Within HSE06 hybrid DFT, a neutral B interstitial in La3W2N6 (space group I4/mmm) (33-atom cell) is found to have a mean density of states in a window of roughly ±0.4 eV centred on EF of 0.185 states/eV per atom. Within HSE06 hybrid DFT, the (110) surface of VMo (space group Fd-3m) (12.9 Å film) is found to have a computed VBM–CBM gap of 0.0 eV. The neutral point defect v_Hf in tetragonal HfTaV₂Ge₂ (space group P4mm) (24-atom cell, μi = μi(pure element)) was studied in GGA-PBEsol, where its defect formation energy equals 3.6 eV. Within r2SCAN meta-GGA, Au6Sn2Bi (space group C2/c) is found to have a mean density of states in a window of roughly ±0.4 eV centred on EF of 0.361 states/eV per atom. monoclinic La₂AgSi₂ (space group C2/m) was studied in PET-OMAD-S (machine-learned potential), where its Hill shear modulus equals 41.30 GPa, its Young's modulus E in the Hill approximation equals 102.8 GPa, its Poisson's ratio from the Hill-averaged bulk and shear moduli equals 0.245, its polycrystalline longitudinal elastic wave velocity vl equals 4.383 km s⁻¹, its polycrystalline shear wave velocity equals 2.547 km s⁻¹ and its elastic Debye temperature θD equals 295.6 K. The neutral point defect Cs_Rb (site 2 of 2) in rhombohedral CsRb₂YI₆ (space group R3) (30 atoms/cell) was studied in HISS, where its computed width of the largest electronic gap close to EF equals 5.046 eV and its computed ε(lowest unoccupied) − ε(highest occupied) equals 5.046 eV. the (100) monoclinic In₃BiSe surface (space group P2₁/m) (13.0-Å-thick slab) was studied in GGA-PBEsol, where its computed VBM–CBM gap equals 0.0 eV. Within MACE-MPA-0 (machine-learned potential), Sr2CdBiSb (space group Cmc21) is found to have a Hill shear modulus of 15.20 GPa, a Young's modulus E in the Hill approximation of 38.41 GPa, a highest phonon frequency at q = 0 for the cell used in the calculation of 139.2 cm-1, a mixing enthalpy with respect to Cmc21 Sr₂CdSb₂ and Cmc21 Sr₂CdBi₂ of -1.896 meV/atom, a Poisson's ratio from the Hill-averaged bulk and shear moduli of 0.263 and a polycrystalline longitudinal elastic wave velocity vl of 2.818 km s⁻¹. Within HSE06+D3(BJ), the point defect Br_S in trigonal HfTaSSe₃ (space group P3m1) (1 out of 4) (remark: doubtful: it includes the strain energy of another functional's geometry) is found to have a ΔE_sub of -0.3 eV. Within r2SCAN+rVV10, K2BF6 (space group Cm) is found to have an E_form of -2.8 eV atom⁻¹. The point defect Mg_Si in monoclinic Si₂CN₄ (space group Pc) (1 out of 8) was studied in SCAN, where its total spin magnetic moment of the cell equals 2 Bohr magnetons and its maximum atom-resolved spin moment equals 0.340 Bohr magnetons. the (110) cubic VMnRuZn surface (space group F4̄3m) (6.2-Å-thick slab) was studied in GGA-PBEsol (remark: doubtful), where its surface formation energy equals 2.3 J m⁻².